- gas-phase reaction between GaF₃ and CH₃ yielding GaF₂ and CH₃F by abstraction: ωB97M-V//ωB97X-D3(BJ) (remark: this method missed its lab check on activation energies) activation enthalpy at 298 K (from separated reactants, doublet path) 114.3 kJ/mol
- alpha-alumina, ruthenium substitutional on aluminum (Ru(Al)), net spin 3 μB at charge +2 and 2 μB at charge +1: HISS (remark: such barriers missed their lab check, and real ones can be far lower) classical capture barrier from the configuration-coordinate curves (hole capture at charge +1) 0.09 eV, Marcus capture barrier (hole capture at charge +1) 0.08 eV
- clean Ru(0001) surface, C atom (bonded to 3 H and C; C-C 1.51 Å) of intact adsorbed Si(OEt)4, coverage 0.99 per nm²: r2SCAN on r2SCAN+rVV10 geometries Bader charge of C (ground state) 0.10 e
- non-crystalline SiO₂ carrying 4.1 Si-CH₃ terminations per nm² of surface, O atom (in O4Ru; bonded to Ru, and to C of the surface) of reacted RuO4 (turned into CH3O4Ru (with CH3 from the slab, on Si)), coverage 0.69 per nm²: r2SCAN on r2SCAN+rVV10 geometries (remark: one small patch, and a learned potential made the glass; other products may be lower) Bader charge of O (ground state) -0.89 e
- CuAu-I ordered In₀.₅Ga₀.₅As, gallium vacancy (V(Ga)), In and Ga in alternate (001) planes (the real alloy is mostly random), charge -3: DFT-r2SCAN Bader charge of As (mean over 4 atoms 2.2 Å from the defect's centre) -0.54 e, Bader charge of In (mean over 4 atoms 4.0 Å from the defect's centre) 0.67 e, Bader charge of In (mean over 4 atoms 4.1 Å from the defect's centre) 0.67 e, Bader charge of Ga (mean over 4 atoms 4.1 Å from the defect's centre) 0.63 e
- amorphous 2:2:1 indium-gallium-zinc oxide, Zn atom (bonded to 4 O; 3.60 Å from the defect) at interstitial H (charge -1; as H on metal; nearest metals In at 1.7 Å, Ga at 2.5 Å, Ga at 2.6 Å, Zn at 3.2 Å and Ga at 3.3 Å): HSE06 on r2SCAN geometries (remark: such values missed their lab check; a learned potential made the glass; usually not the lowest form at this charge; includes a lasting rearrangement of the glass) quadrupole coupling C_Q of ⁶⁷Zn -14.9 MHz
- sublimation Mg2(thd)2(dmamp)2(s) → Mg2(thd)2(dmamp)2(g), molecular crystal, space group P-1, 1 formula unit per primitive cell: rev-vdW-DF2 (remark: this method missed its lab check on differences between like compounds; this functional's sublimation energies depend on the pseudopotentials) static sublimation energy (no vibrations) 172.9 kJ/mol, sublimation enthalpy at 298 K (estimated as the static energy minus 2RT) 167.9 kJ/mol, energy to separate the crystal into unrelaxed molecules 179.1 kJ/mol, energy change of a free molecule on relaxing from its shape in the crystal -6.2 kJ/mol
- SiMe3(NHSiMe3) adsorbed on bare NiSi(010), in the setting Pnma, whose b is the shortest axis, coverage 0.44 per nm², intact: rev-vdW-DF2 (remark: not checked against measurements; the thin slab distorts; the surface is metastable, as it has a lower form; at best metastable, as a reacted form is lower in r2SCAN+rVV10) adsorption energy (negative if bound) -0.75 eV
- dimerized Ge(100)-(2×1) surface saturated with one H atom per dimer atom, reaction SiH3Me → SiH2Me* + H* (SiH3Me = methylsilane), 1.28 nm² cell: r2SCAN+rVV10 length of the new Si-Ge bond in the product 2.39 Å, length of the new H-Ge bond in the product 1.53 Å
- amorphous In-Ga-Zn oxide (In:Ga:Zn = 3:1:2), O atom (bonded to 3 In at 2.04 to 2.13 Å), defect-free, quenched sample 6: HSE06 on r2SCAN geometries (remark: such values missed their lab check; a learned potential made the glass) quadrupole coupling C_Q of ¹⁷O 6.38 MHz
- SiHOC(CH₃)(CHC(CH₃)(O))* → acac* + SiH* on Rh(111), acac: acetylacetonate: rev-vdW-DF2 (remark: the saddle has no imaginary mode on a rigid slab) O-Si distance in the transition state (breaking bond) 2.20 Å, net Bader charge on the adsorbate in the transition state 0.17 e, zero-point correction to the forward barrier -0.04 eV
- hydrogen–silicon neutral-atom pair in isolation, lowest electronic state found: scalar-relativistic r2SCAN energy of the next electron configuration found above the lowest (0.4 Å apart) 0.91 eV, energy of the next electron configuration found above the lowest (0.45 Å apart) 0.59 eV, energy of the next electron configuration found above the lowest (0.5 Å apart) 0.27 eV, energy of the next electron configuration found above the lowest (0.6 Å apart) 0.23 eV, energy of the next electron configuration found above the lowest (0.7 Å apart) 0.54 eV, energy of the next electron configuration found above the lowest (0.8 Å apart) 0.74 eV